Computed values

Q: What does r2SCAN-L give for CoPd5 (Cmmm) (spins up-up-down)?
A: The largest single-site spin moment (m_max) is 2.164 μB.

Q: What does DFT-PBEsol give for La3Y3P2As4 (C2) (-1.5% uniaxial strain along [010])?
A: The calculated band-gap energy is 0.00 eV.

Q: What does DFT-PBEsol give for RbIBr (No. 8)?
A: The average of the 8 shortest interatomic distances from the Rb site is 3.639 Å.

Task: estimate the TM result for MgZrPd2 (P63/mmc).
Answer: formation enthalpy -0.57 eV atom⁻¹